Simulation summary

When C2CrLa in Amm2, #38 (parallel spin configuration) is calculated with DFT-PBEsol, the largest atomic spin magnetic moment is 1.375 μ_B, the density of states within about 0.4 eV of the Fermi energy is 0.481 states/eV per atom and the spin polarization near EF is 4.04 %.
When CsGdO2 in P63/mmc, #194 (+4.5% (0001) biaxial strain) is calculated with TM, the largest atomic spin magnetic moment is 6.747 μ_B, the strain energy Es is 44.67 meV/atom and the average in-plane stress (σxx + σyy)/2 (tensile > 0) is 8.266 GPa.
We ran DFT (LDA) on Mg2Cr2O7 in C2/m (spins 120° spiral) and found that its largest atomic spin magnetic moment is 0.888 μ_B and its E − E(FM start) is -2.375 meV per Cr atom.
When Ag5Co2S4Br in Imm2 is calculated with hybrid DFT (HSE06), the largest atomic spin magnetic moment is 2.303 μ_B.
When CrGd2O6 in I-42m, #121 (cell parameters taken from Gd2MoO6) is calculated with hybrid DFT (HSE06), the largest atomic spin magnetic moment is 6.848 μ_B.
We ran DFT (r2SCAN) on Co5Pt2Rh in P3m1, #156 (remark: doubtful) and found that its largest atomic spin magnetic moment is 2.041 μ_B.
We ran AM05 on Fe2MgO9Sr3 in P3m1, #156 and found that its largest atomic spin magnetic moment is 2.199 μ_B.
When MnPb4Se2Te3 in I4mm, #107 (-2.4% (001) biaxial strain) is calculated with r²SCAN+rVV10 (remark: not the ground state), the largest atomic spin magnetic moment is 4.580 μ_B, the strain energy Es is 14.79 meV/atom and the average in-plane stress (σxx + σyy)/2 (tensile > 0) is -3.380 GPa.
We ran hybrid DFT (HSE06) on F3H6O3V in R3m, #160 (at p = 1.5 GPa) and found that its largest atomic spin magnetic moment is 1.535 μ_B.
When FeTeBr in R3m is calculated with r²SCAN+rVV10 (remark: not the ground state; doubtful: it relaxed to a cell whose proportions differ from the given one's by over 8%), the largest atomic spin magnetic moment is 3.432 μ_B.
We ran hybrid DFT (HSE06) on MnTiVS4 in Cm and found that its largest atomic spin magnetic moment is 1.992 μ_B.
When β-O is calculated with Hartree-Fock, the largest atomic spin magnetic moment is 0.908 μ_B.
When PrNi5 in P6/mmm (+2.4% biaxial strain in the (0001) plane) is calculated with PBEsol+SOC (remark: doubtful), the largest atomic spin magnetic moment is 1.695 μ_B.
When MgO2V in C2/m, #12 is calculated with LDA+U (remark: doubtful: differences from other cells or methods may come from unequal k-meshes, smearings or other settings), the largest atomic spin magnetic moment is 2.142 μ_B.
We ran RS-DDH on MnC18N5H16O4 in P-1, #2 (uniaxial strain ∥ [001]: +1.5%) and found that its largest atomic spin magnetic moment is 3.445 μ_B.
When CdLa2MnO6 in R3, #146 (R3 ordering, 71% unlike pairs) is calculated with hybrid DFT (HSE06), the largest atomic spin magnetic moment is 2.791 μ_B and the total energy with respect to the R-3-ordered phase is 139.2 meV/atom.
When Ba4O12Ru3Ti in R-3m, #166 (at p = 7.5 GPa) is calculated with MS1, the largest atomic spin magnetic moment is 1.099 μ_B.
We ran DFT (r2SCAN) on FeNbO6Sr2 in C2/m, #12 (uniaxial strain ∥ [010]: -1.2%) (remark: not the ground state) and found that its largest atomic spin magnetic moment is 4.061 μ_B, its strain energy Es is 1.383 meV/atom and its stress along the uniaxial loading direction (positive for tension) is -2.963 GPa.
We ran r²SCAN+rVV10 on H8Ni3O12P2 in P21/c, #14 and found that its largest atomic spin magnetic moment is 1.720 μ_B.
When Ba4CuO5 in I4/m, #87 (cell parameters taken from Ca4CuO5) is calculated with BEEF-vdW, the largest atomic spin magnetic moment is 0.565 μ_B.
We ran rev-vdW-DF2 on PtS4V in Cm, #8 (collinear up-up-down state) and found that its largest atomic spin magnetic moment is 0.733 μ_B, its energy relative to the ferromagnetically initialized solution is 26.35 meV per V atom, its density of states within about 0.4 eV of the Fermi energy is 0.509 states/eV per atom and its spin polarization near EF is 12.67 %.
We ran DFT-PBEsol on Cl6CoCsMn in P312, #149 and found that its largest atomic spin magnetic moment is 4.349 μ_B.
We ran HLE17 on ordered Ni2Sn0.5Si0.5O4 in F-43m, #216 (parallel spin configuration) and found that its largest atomic spin magnetic moment is 1.586 μ_B.
We ran PBEsol+SOC on C14H24CoN2O15As4 in C2/c, #15 and found that its largest atomic spin magnetic moment is 2.569 μ_B and its largest absolute orbital contribution to an atom's magnetic moment is 0.233 μ_B.